[r2SCAN] rhombohedral TlO3Cl in #160, (11-20) surface, 11.9 Å film: surface energy γ = 0.17 J/m^2